We ran HISS on interstitial N in InGaZnO4 (P2/m) (with its cations ordered, net spin 2 μB at charge +1 and 1 μB at charge 0, in a metastable form at charge +1) (remark: one charge is never the lowest (negative U); this method missed its lab check) and found that its (1+/0) CTL above the VBM is 2.36 eV and its (1+/0) CTL below the CBM is 1.68 eV.
When GaAs (F-43m) (in biaxial tension in (111), equal strains in the plane, free along its normal) is calculated with r2SCAN, the lowest phonon frequency at 16% biaxial strain (small-supercell wavevectors, translational modes excluded, negative if imaginary) is 1.70 THz.
When the reaction OH* + H2 → H* + H2O on OH-covered Cu₂O(100) (5.6 bridging OH per nm²), a model for native Cu oxide (1.43 nm² cell, gas at 10 Pa) is calculated with transition-state theory on optB88-vdW//r²SCAN+rVV10 (remark: r2SCAN+rVV10 missed its lab check on barriers), the common logarithm of the net per-site reaction rate in s⁻¹ at 150 °C, competition from other reactions ignored is -9.5, the common logarithm of the net per-site reaction rate in s⁻¹ at 250 °C, competition from other reactions ignored is -7.1, the common logarithm of the net per-site reaction rate in s⁻¹ at 350 °C, competition from other reactions ignored is -5.4 and the common logarithm of the net per-site reaction rate in s⁻¹ at 450 °C, competition from other reactions ignored is -4.2.
When orthorhombic Pca2₁ HfO₂ ((011) film at -3% biaxial strain) is calculated with r²SCAN+rVV10 (remark: not checked against measurements), the a-axis length is 5.074 Å, the lattice parameter b is 5.030 Å and the unit-cell parameter c is 5.031 Å.
When NiAs-type CuSn (r2SCAN structure) is calculated with HSE06 + Boltzmann transport with a constant mean free path (remark: the same calculation in r2SCAN missed its lab check), the Hall carrier concentration nH at 295 K (from the magnitude of the mean RH) is 10.7 ×10²² cm⁻³ and the μH/λ at 295 K (mean free path λ in nm) is 0.643 cm2/V·s.
We ran PBEsol (partly with r²SCAN force constants) + T-matrix and Boltzmann transport on interstitial W in 4H-SiC (4H polytype, neutral, 1e20 defects/cm³) (remark: the same calculation in r2SCAN missed its lab check; from a small supercell, whose images affect the defect strongly; the force constants are rough) and found that its lattice thermal conductivity perpendicular to the c axis at room temperature is 97.3 W m⁻¹ K⁻¹ and its phonon thermal conductivity parallel to the c-axis at room temperature is 94.0 W m⁻¹ K⁻¹.
When one He atom in hybrid organosilica glass (SiCOH) with CH₂ substituted for one in four bridging oxygens (simulation cell Si₃₂C₁₆O₄₈H₃₂) is calculated with r²SCAN on r²SCAN+rVV10 geometries (remark: not checked against measurements; the glass is a bond-switching model), the median lowest-site insertion energy E_ins (5 cells, free-gas reference, negative = bound) is 0.00 eV.
We ran HSE06-D3//r²SCAN+rVV10 on Sn(NMe2)4 adsorbed on amorphous SiO2 with 4.1 OH per nm² (coverage 0.69 per nm², intact) (remark: the same calculation in r2SCAN+rVV10 missed its lab check; one small patch, and a learned potential made the glass; the surface is metastable, as it has a lower form; at best metastable, as a reacted form is lower in r2SCAN+rVV10) and found that its E_slab+ads − E_slab − E_ads,free is -1.62 eV.
When a single gas-phase pair of neutral Li and Ga atoms (lowest electronic state found, relative to the separate atoms) is calculated with scalar-relativistic LDA (remark: not checked against measurements), the interaction energy at a separation of 0.3 Å is 769.6 eV, the interaction energy at a separation of 0.35 Å is 529.7 eV, the interaction energy at a separation of 0.4 Å is 381.2 eV, the interaction energy at a separation of 0.45 Å is 283.1 eV, the interaction energy at a separation of 0.5 Å is 214.1 eV and the interaction energy at a separation of 0.6 Å is 124.9 eV.
When an unsupported 6-cation-layer Hf₀.₅Zr₀.₅O₂ (110) slab cleaved from the tetragonal P42/nmc phase (indexed on a 3.6 × 3.6 × 5.2 Å cell, Hf and Zr in alternate planes, at -3% biaxial strain, bare) is calculated with r²SCAN+rVV10 (remark: not checked against measurements), the in-plane stress along the 4.91 Å cell edge in the bulk crystal at the same strain (tensile positive) is -18.27 GPa, the bulk stress σyy at the same strain (y in-plane and perpendicular to the 4.91 Å cell edge, tension positive) is -14.17 GPa and the magnitude of the in-plane shear stress along the 4.91 Å cell edge in the bulk crystal at the same strain is 0.00 GPa.
When a Si atom (bonded to 4 Si at 2.37 to 2.50 Å; 2.4 Å from the defect's centre; 2.3 Å into the Si from the interface) at a Si vacancy with added 2 H (charge -1; spin moment 1 μB; 4.3 Å into the Si from the interface) in a stack of Si₃N₄ layer on the (001) surface of silicon is calculated with r²SCAN ΔSCF on HSE06 geometries (remark: atoms' shifts narrowly missed their lab check; one small model of the interface; the mean of any spin-split line; the frozen core made Si's shifts 12% too large in test molecules), the ΔEB(Si 2p) relative to the same atom in the defect-free system is -0.34 eV.
We ran r²SCAN on r²SCAN+rVV10 geometries on intact adsorbed BH3 on clean Ru(0001) surface (coverage 0.99 per nm²) and found that its work function with the adsorbate present is 4.87 eV.
When a Zn atom (bonded to 3 O; 3.24 Å from the defect) at an O vacancy holding one H (charge -1; as H on metal; the missing O was bonded to 2 Ga and 1 Zn; nearest metals Ga at 1.6 Å, Zn at 2.0 Å, In at 3.0 Å, Zn at 3.2 Å and Zn at 3.4 Å) in a-InGaZnO (In:Ga:Zn = 1:1:2) is calculated with LAK on r²SCAN geometries (remark: such values missed their lab check; a learned potential made the glass; it may ionize in a larger cell; metals trap two of the electrons, and in HSE06 such forms are almost never as stable as charge +1; includes a lasting rearrangement of the glass; the sign means little, as η is near 1), the ⁶⁷Zn quadrupole coupling C_Q (eQV_zz/h) is 47.7 MHz.
We ran r2SCAN on oxygen interstitial defect in a-In-Ga-O, In/Ga = 3/1 (at a site where it rests at charge 0 as a peroxide ion, with O bonded to Ga at 2.07 Å, In at 2.25 Å, In at 2.61 Å, and O bonded to In at 2.05 Å, In at 2.19 Å) (remark: a learned potential made the glass; not checked against measurements, and a related check on crystals missed; a single hole may be bound too weakly; one site in one model) and found that its (0/1−) CTL below the CBM is 0.25 eV, its (1−/2−) CTL below the CBM is 0.43 eV, its (0/1−) CTL above the VBM is 1.01 eV and its (1−/2−) CTL above the VBM is 0.83 eV.
When the gas-phase dissociative electron attachment e⁻ + B(allyl)Me2 → B(allyl)Me + CH3⁻ is calculated with ωB97M-V//ωB97X-D3(BJ) (remark: not checked against measurements), the thermochemical threshold Eth(0 K) is 3.60 eV.
When CO(ads) on NiSi₂(111) with Si termination is calculated with detailed balance with unit sticking on rev-vdW-DF2 (remark: this method missed its lab check on binding energies), the log10(kd/s⁻¹) for desorption at 200 °C is 13.1, the log10(kd/s⁻¹) for desorption at 300 °C is 13.5 and the log10(kd/s⁻¹) for desorption at 400 °C is 13.7.
When substitutional Nb on the Mo site next to substitutional N on the S site in molybdenite (MoS₂) (P6₃/mmc) (2H polytype, at the measured lattice, charge 0, Cs symmetry, local vibrational mode: the highest of 4) is calculated with r2SCAN, the harmonic wavenumber ν̃ is 610 1/cm and the harmonic wavenumber after ¹⁴N → ¹⁵N isotopic substitution at the defect N atom is 592 1/cm.
When gaseous Cr(acac) (name: (acetylacetonato)chromium) is calculated with ωB97X-D3(BJ), the q_Hirshfeld(Cr) is 0.34 e, the net charge on the acac moiety from Hirshfeld population analysis is -0.34 e, the spin population (Hirshfeld) of the chromium atom is 4.80 and the Hirshfeld spin population on the acetylacetonato ligand is 0.20.
We ran TASK on V_Ga close to the interface of amorphous HfO₂ deposited on amorphous InGa₃Zn₂O₈ (3.0 Å into the amorphous InGa3Zn2O8 from interface 1) (remark: one site in one model; one charge is only metastable; the glass itself may hold the carrier; the defect moves or rebonds away from this site; includes a wider rearrangement of the stack; the same calculation in HSE06 missed its lab check) and found that its ε(+3/+2) − E_VBM, a-InGa₃Zn₂O₈ is -0.66 eV, its ε(+2/0) − E_VBM, a-InGa₃Zn₂O₈ is -0.20 eV and its ε(+1/0) − E_VBM, a-InGa₃Zn₂O₈ is -0.71 eV.
We ran a collision-limit estimate on ωB97M-V//PBE0-D3(BJ) on the gas-phase reaction ZnF2 → ZnF + F (remark: not checked against measurements) and found that its maximum possible log10 k∞ at 200 °C, k∞ in s⁻¹ is -37.8, its maximum possible log10 k∞ at 300 °C, k∞ in s⁻¹ is -28.2 and its maximum possible log10 k∞ at 400 °C, k∞ in s⁻¹ is -21.4.
When the Ir(111) slab with a single B-for-Ir substitution at 2.2 Å depth (B relaxes off the site) is calculated with RPBE on rescaled rev-vdW-DF2 geometries (remark: the same calculation in rev-vdW-DF2 missed its lab check on pure metals), the formation energy of substitutional B at the Ir site relative to BH₃(g) − 3/2 H₂(g) and Ir(s) is -0.05 eV and the ΔE_seg (this site minus the equivalent site at 4.4 Å depth) is -0.77 eV.
We ran r²SCAN on r²SCAN+rVV10 geometries on reacted acetylacetone (enol) (split into C5H7O2 (on Al) and H (on O)) on clean α-Al₂O₃(0001) (coverage 0.73 per nm²) (remark: other products may be lower) and found that its adsorbate-induced vacuum level shift relative to the adsorbate-free surface is -0.43 eV.
When a single gas-phase pair of neutral Ar and Tc atoms (lowest electronic state found) is calculated with scalar-relativistic r²SCAN, the gap from the lowest to the next electron configuration found with the atoms 1.5 Å apart is 0.65 eV, the gap from the lowest to the next electron configuration found with the atoms 1.6 Å apart is 0.40 eV, the gap from the lowest to the next electron configuration found with the atoms 1.8 Å apart is 0.10 eV, the gap from the lowest to the next electron configuration found with the atoms 2 Å apart is 0.12 eV, the gap from the lowest to the next electron configuration found with the atoms 2.2 Å apart is 0.18 eV and the gap from the lowest to the next electron configuration found with the atoms 2.4 Å apart is 0.15 eV.
When La-doped polar orthorhombic Hf₀.₅Zr₀.₅O₂ (Pca2₁) with La on 6.25% of cation sites and charge-compensating vacancies on 1.56% of O sites ((001) film at -1% biaxial strain, one quasi-random Hf15Zr15La2O63 cell, uniform polarization reversal with oxygen crossing the cation planes, through Pbcm) is calculated with PBEsol (remark: not checked against measurements), the transition-state energy for polarization switching, relative to the initial polar state is 137.3 meV per formula unit, the ΔE between final and initial polarization states, E_final − E_initial, with dopants kept on their original sites is 4.4 meV per formula unit and the half of the polarisation reversal 2P_s along the c-axis is 65.3 μC/cm2.